{"compound": "diffusion of the interstitial O along the Σ5 (210)[001] symmetric tilt grain boundary in fluorite NiSi2", "method": "GGA-PBEsol", "remark": "not checked against measurements; some host atoms leave their sites in the lowest form", "defect segregation energy with respect to bulk NiSi2 (negative = bound) [eV]": -1.73}
{"compound": "hydroxylated monoclinic HfO2(-111), with 2.3 terminal OH, 2.3 bridging OH and 2.3 H2O per nm²", "system": "O atom (bonded to C, and to Hf of the surface; accepting an H bond from O) of intact adsorbed acetylacetone (enol), coverage 0.76 per nm²", "method": "r²SCAN ΔSCF on r²SCAN+rVV10 geometries", "remark": "its lab check passed, but had no case like this; at best metastable, as a reacted form is lower", "binding energy Eb of the oxygen 1s level with respect to the vacuum level of the surface without adsorbates (calibrated to one measured line) [eV]": 537.40, "O 1s BE shift from the substrate signal [eV]": 2.66, "initial-state contribution to the substrate-referenced oxygen 1s binding-energy shift [eV]": 1.88, "core-hole screening contribution to the O 1s BE shift relative to the substrate signal [eV]": 0.78}
{"compound": "sapphire (Al2O3)", "system": "Os_{Al} center, charge +1, spin 1, about C1 symmetry, nucleus: O with 3 Al at 1.87 to 2.04 Å and 1 Os at 1.94 Å, 1.94 Å from the atom with the most spin", "method": "DD-PBE0 on HSE06 geometries", "remark": "not fully relaxed; the sign means little, as η is near 1", "CQ(¹⁷O) [MHz]": -3.34}
{"compound": "amorphous 1:4:1 indium-gallium-zinc oxide", "system": "O atom (bonded to 1 In, 1 Ga and 1 Zn at 1.81 to 2.01 Å), defect-free, melt-quenched sample 3", "method": "r²SCAN with semicore states", "remark": "such values missed their lab check; a learned potential made the glass", "¹⁷O quadrupolar coupling constant C_Q [MHz]": 5.25}
{"compound": "β-Ga2O3", "space_group": "C2/m", "system": "Fe on Ga's site next to Li on Ga's site, charge +1, spin 3, on the Ga site with 4 O at a mean 1.84 Å and the Ga site with 6 O at a mean 2.00 Å, about C1 symmetry, nucleus: Fe with 6 O at 1.71 to 2.13 Å, part of the defect and with the most spin", "method": "PBEsol on HSE06 geometries", "remark": "not a gapped ground state in this method", "Voronoi spin population of the atom [electrons]": 3.137}
{"compound": "the reaction Mo(NH2)(PF3)3* → Mo(PF3)3* + NH2* on Mo/N-terminated β-Mo2N(001)", "method": "rev-vdW-DF2", "remark": "this method puts whole depositions too far uphill", "energy of reaction with all species adsorbed separately [eV]": 0.65}
{"compound": "reaction MoCp(CO)2(NO)* → Mo(cyclo[CCHCHCHCH])(CO)2(NO)* + H* on Mo(110) precovered with 6.8 O per nm²", "system": "surface cell area 1.75 nm²", "method": "optB88-vdW//rev-vdW-DF2", "remark": "the same calculation in rev-vdW-DF2 missed its lab check on clean surfaces' barriers; the barrier may be too high, as the path starts above the reactants' lowest state", "TS energy vs. gas-phase reactant [eV]": -3.37, "transition-state destabilisation relative to the clean surface, both energies referenced to the gas (positive = less stable) [eV]": 0.55}
{"compound": "TiSi2O6 in the amorphous state", "system": "reaction Ti-O + NH3 → Ti-NH2 + H-O of one molecule with one Ti-O bond, scissile bond 1.82 Å, one site picked for a low-lying TS, Ti reaction center bound to 6 O, departing O bound to 1 Si and 1 Ti at 140° from the scissile bond", "method": "r²SCAN+rVV10", "remark": "a learned potential made the glass; other bonds change too; the attacked bond doesn't fully break", "ZPE of the transition state minus that of the free gas and the empty glass [eV]": 0.04, "ΔE_ZPE for the reaction (starting from the free gas and the empty glass) [eV]": 0.12}
{"compound": "gas-phase reaction Ru(C2H5)Cp(CO)2 + Si(O)(OSiH3)2 → Ru(OSi(OSiH3)2(CH2CH3))Cp(CO)2", "system": "second reactant: a molecular model of a silanone, which is an Si=O; surface modeled: silica", "method": "transition-state theory with Eckart tunneling on ωB97M-V//ωB97X-D3(BJ)", "remark": "not checked against measurements; overstated, as the saddle lies below the reactants", "log₁₀ reaction probability per collision (100 °C, high-pressure limit)": -6.5, "log₁₀ reaction probability per collision (200 °C, high-pressure limit)": -6.6, "log₁₀ reaction probability per collision (300 °C, high-pressure limit)": -6.7, "log₁₀ reaction probability per collision (400 °C, high-pressure limit)": -6.7}
{"compound": "the reaction Ti(N(CH3)2)2Cl2* → Ti(N(CH3)2)2Cl* + Cl* on Si-terminated C54-TiSi2(111) precovered with 8.8 Si per nm²", "system": "1.36 nm² cell", "method": "RPBE//rev-vdW-DF2", "remark": "DFT didn't follow the whole path; it binds differently on the clean surface", "transition-state destabilisation relative to the clean surface, both energies referenced to the gas (positive = less stable) [eV]": 0.02}
{"compound": "gaseous Ti(OMe)4(AsH3)", "system": "name: (arsine)tetramethoxotitanium", "method": "ωB97M-V//ωB97X-D3(BJ)", "As 4p AO contribution to the ionized MO (vertical ionization) [%]": 47, "O 2p AO contribution to the ionized MO (vertical ionization) [%]": 25, "H 1s AO contribution to the ionized MO (vertical ionization) [%]": 12, "As 4s AO contribution to the ionized MO (vertical ionization) [%]": 12, "RMS radius of the orbital vacated by vertical ionization [Å]": 2.2}
{"compound": "CpH* on Ir(100)", "method": "r²SCAN+rVV10//rev-vdW-DF2", "remark": "the same calculation in rev-vdW-DF2 missed its lab check", "adsorption energy, with more negative values meaning stronger binding [eV]": -3.44, "energy of formation from CH4(g) and H2(g) [eV]": 3.33}
{"compound": "clean (110) surface of InP", "system": "etch step XeF2(g) → 2 F (each on 1 In) + Xe (near the surface, with no covalent bond to it) (XeF2 breaking its Xe-F bond), 1.47 nm² surface cell", "method": "HSE06-D3(BJ)//r²SCAN+rVV10", "remark": "not checked against measurements", "activation energy from the adsorbed state [eV]": 0.31, "saddle-point energy relative to the separated reactants [eV]": -0.33, "energy barrier for the back reaction [eV]": 3.37}
{"compound": "Ni2Al3", "space_group": "P-3m1", "system": "Pt on Ni's site, rich limits set by the pure elements or spontaneous vacancies, ignoring other compounds", "method": "r2SCAN meta-GGA", "remark": "not checked against measurements", "heat of solution of bulk platinum at the Ni-rich limit [eV]": -0.90, "heat of solution of bulk platinum at the Al-rich limit [eV]": -2.50}
{"compound": "reaction H2* → 2 H* on I-precovered (6.5 nm⁻²), Al-terminated Al3Ta(110)", "system": "surface cell area 1.4 nm²", "method": "r²SCAN+rVV10//rev-vdW-DF2", "remark": "the same calculation in rev-vdW-DF2 missed its lab check on clean surfaces' barriers; the layer has a lower arrangement that the search missed; the layer rearranges into a higher form than its reference, and a lower one may exist; the saddle is mainly another motion than the bond's breaking; it binds differently on the clean surface", "transition-state destabilisation relative to the clean surface, both energies referenced to the gas (positive = less stable) [eV]": -0.13}
{"compound": "gas-phase protolysis Ni(dmap)2 + CH3OH → Ni(CH3O)(dmap) + Hdmap", "system": "Hdmap: 1-dimethylamino-2-propanol, dmap: 1-dimethylamino-2-propoxide", "method": "transition-state theory with Eckart tunneling on r²SCAN-D4//ωB97X-D3(BJ) (ωB97X-V for some structures)", "remark": "the same calculation in ωB97M-V missed its lab check on rates; in ωB97M-V at 300 °C it's limited by the products' separation, so only an upper bound; needs a change of spin, so may be far slower; another path, which needs no crossing of spins, may set the rate; overstated, as the saddle lies below the reactants", "decadic logarithm of the infinite-pressure rate coefficient in cm³ s⁻¹ molecule⁻¹ for the triplet route at 100 °C": -18.4, "decadic logarithm of the infinite-pressure rate coefficient in cm³ s⁻¹ molecule⁻¹ for the triplet route at 200 °C": -15.7, "decadic logarithm of the infinite-pressure rate coefficient in cm³ s⁻¹ molecule⁻¹ for the triplet route at 300 °C": -13.9, "decadic logarithm of the infinite-pressure rate coefficient in cm³ s⁻¹ molecule⁻¹ for the triplet route at 400 °C": -12.7}